{"formula": "amorphous HfO2 with 6.7 OH per nm²", "case": "reaction [C4H9S]* + Hf(MeCp)2Me2 → Me* + [C4H9S]Hf(MeCp)2Me (Hf(MeCp)2Me2 = dimethylbis(methylcyclopentadienyl)hafnium) at a full inhibitor layer of butanethiol (bound by BuSH + OH* → C4H9S* + H2O; 3.3 per nm²), 1.19 nm² cell", "xc": "r²SCAN+rVV10", "remark": "not checked against measurements; one patch of a glass that a learned potential made; the separated products may be too high", "ΔE, separated reactants → separated products [eV]": 0.41}
{"formula": "reaction W((CH3)3CN)2* → W(CH3C(CH2)(CH3)N)((CH3)3CN)* + H* on W(110)", "xc": "harmonic transition-state theory on rev-vdW-DF2", "remark": "this method missed its lab check on barriers", "log10 of the forward rate coefficient in s⁻¹ at 200 °C": 6.2, "log10 of the forward rate coefficient in s⁻¹ at 300 °C": 7.1, "log10 of the forward rate coefficient in s⁻¹ at 400 °C": 7.8}
{"formula": "wurtzite Al0.67Sc0.33N with La on 8.33% of the cation sites", "case": "(0001) film at +3% biaxial strain, one quasi-random Al28Sc16La4N48 cell, single domain", "xc": "r²SCAN+rVV10", "remark": "not checked against measurements", "C11 [GPa]": 232, "C12 [GPa]": 122, "C13 [GPa]": 123, "C33 [GPa]": 162, "C44 [GPa]": 98}
{"formula": "cubic In2O3 (space group Ia-3) in which W replaces 3.12% of the In atoms (9.5×10²⁰ cm⁻³)", "case": "ordered neutral dopants, site CN = 6 (O neighbors), undoped-host lattice (r2SCAN), site sym. 2, w/o SOC", "xc": "HSE06 on r²SCAN geometries", "remark": "not checked against measurements; another form is close in energy, and other methods may prefer it", "W contribution to the conduction band minimum [%]": 3.2, "spin splitting at the bottom of the conduction band (E_minority − E_majority) [eV]": 0.154}
{"formula": "fluorite CoSi2 Σ11 (113)[1-10] symmetric tilt boundary with Ni replacing Co", "case": "1.07 solute atoms/nm²", "xc": "DFT-r2SCAN", "remark": "not checked against measurements; the solute's site lies off the boundary plane", "segregation energy at the most favorable site relative to the corresponding bulk CoSi2 site, negative if segregating [eV]": 0.12}
{"formula": "aqueous reaction Si(NH2)2F-N(SiH3)2 + OH⁻ (Si–N scission, SiN_x cluster model)", "case": "with 3 extra explicit water molecules and 1 M etchant, via an associative route", "xc": "LC-ωPBE-D3(BJ)/SMD//B3LYP-D4", "remark": "this method missed its lab check; probably overstates the barrier, as another protonated group would leave first; ωB97M-V's Si-N barriers are far below those from measured etch rates", "Gibbs free energy of activation ΔG‡ at 25 °C for the greatest climb from the reactants or any previously reached minimum (whether or not on the path) [kJ mol⁻¹]": 59.3, "per-bond log10 TST rate (rate in s⁻¹) for 1 M etchant at T = 25 °C": 2.4}
{"formula": "bixbyite In2O3", "case": "nitrogen incorporated on the oxygen sublattice complexed with carbon incorporated on the oxygen sublattice, charge +3, C1 symmetry, local vibrational mode: the 2nd highest of 7", "xc": "DFT-r2SCAN", "proportion of the vibrational mode's kinetic energy localised on the carbon of the defect": 0.69, "fraction of the mode's kinetic energy on one O atom 1.32 Å from the defect C atom": 0.20, "fraction of the mode's kinetic energy on one O atom 1.35 Å from the defect C atom": 0.05, "proportion of the vibrational mode's kinetic energy localised on the nitrogen of the defect": 0.05, "displacement angle θ relative to ⟨110⟩ (defect C) [degrees]": 4}
{"formula": "gas-phase formation of Rh(HCOO)Cl2 and HCl from RhCl3 and HCOOH by protonolysis", "xc": "ωB97X-D3(BJ)", "remark": "a ground state's spin is unsure", "singlet TS entropy relative to isolated reactants (T = 298 K, p = 1 bar) [J/(mol K)]": -175.9, "zero-point energy of the singlet transition state relative to the separated reactants [kJ mol⁻¹]": -5.8}
{"formula": "reaction Ni(iPr-amd)2* + H* → Ni(iPr-amd)* + HiPr-amd* on Ni-terminated δ-Ni2Si(100) (axes b < a < c)", "case": "HiPr-amd: N,N'-diisopropylacetamidine, iPr-amd: N,N'-diisopropylacetamidinate", "xc": "optB88-vdW//rev-vdW-DF2", "remark": "the same calculation in rev-vdW-DF2 missed its lab check; only an estimate, as no saddle converged", "activation barrier from reactants adsorbed at infinite separation [eV]": 1.45}
{"formula": "intermediate in the aqueous cleavage of the Ga-O bond of Ga(OH)2(H2O)-OSn(OH)3 (a cluster model of an oxide of In, Ga, Zn or Sn, such as IGZO or ITO) by HF", "case": "3 further explicit waters, etchant at 1 mol/L, a path on which the metal first binds the new group; at this point: with the bond whole and a new group other than water on the metal", "xc": "ωB97M-V/SMD//B3LYP-D4", "Wiberg bond index of the Ga–O bond to the leaving group": 0.52, "IAO net charge q(Ga) of the central atom [e]": 1.45, "IAO-derived partial atomic charge on the O being displaced [e]": -0.83, "Ga–F Wiberg index for the newly created bond": 0.59}
{"formula": "a-InGaZnO4 (cooling rate 270 K/ps)", "case": "Ga atom (bonded to 4 O; 2.78 Å from the defect) at an O vacancy (charge +2; the missing O was bonded to 3 In and 1 Ga; nearest metals In at 2.0 Å, In at 2.2 Å, Ga at 2.8 Å, In at 2.8 Å and In at 3.5 Å)", "xc": "DFT-r2SCAN", "remark": "not checked against measurements; a learned potential made the glass; the structure isn't a minimum in HSE06; includes a lasting rearrangement of the glass; without the cell's charged background, about 0.2 eV higher per unit of positive charge; with the core hole its sign may differ", "initial-state Ga 1s core-level shift (CLS) from the mean Ga binding energy in the defect-free film [eV]": 0.24, "initial-state Ga 1s core-level binding energy shift relative to the same atom in the defect-free structure [eV]": -0.36}
{"formula": "gas-phase dissociative electron attachment e⁻ + GeCl(OMe) → GeCl + OCH3⁻", "xc": "B2GP-PLYP-D3(BJ)//ωB97X-D3(BJ)", "remark": "not checked against measurements", "thermodynamic threshold (T = 0 K) [eV]": 2.48}
{"formula": "polar orthorhombic (Pca21) Hf0.5Zr0.5O2 with Al on 6.25% of the cation sites and compensating vacancies on 1.56% of the O sites", "case": "stress-free, one quasi-random Hf15Zr15Al2O63 cell", "xc": "DFT-HSE06", "ε_r^S (static, mean)": 24.8, "ε_11^S (static, a = long axis)": 19.8, "strain-clamped static dielectric constant ε_bb": 25.6, "ε_33^S (static, polar axis c)": 28.9}
{"formula": "gaseous Co(CO)2(NO)(NH3)", "xc": "PBE0-D3(BJ)", "Co-C bond length (central atom to ligand) [angstrom]": 1.796, "closest Co-N separation between the central atom and its ligands [angstrom]": 1.685, "longest Co–N distance from central atom to ligand [angstrom]": 2.096, "IAO net atomic charge on the central cobalt atom [e]": 0.73, "net atomic charge of the central cobalt atom by Bader partitioning [e]": 0.78}
{"formula": "pair of neutral Ca and Cd atoms in vacuum", "case": "lowest electronic state found, relative to the separated-atom limit", "xc": "scalar-relativistic CCSD(T)", "remark": "not checked against measurements", "interaction energy at a separation of 1.3 Å [eV]": 45.45, "interaction energy at a separation of 1.4 Å [eV]": 32.09, "interaction energy at a separation of 1.5 Å [eV]": 23.06, "interaction energy at a separation of 1.6 Å [eV]": 16.93, "interaction energy at a separation of 1.8 Å [eV]": 9.461, "interaction energy at a separation of 2 Å [eV]": 5.589}
{"formula": "silicon-doped HfO2, orthorhombic, space group Pbcn (No. 60), 6.25% cation-site doping", "case": "0 GPa, Hf30Si2O64 quasirandom supercell, single configuration", "xc": "HSE06 on r²SCAN+rVV10 geometries", "remark": "not checked against measurements", "calculated energy gap (counting any defect levels) [eV]": 6.28}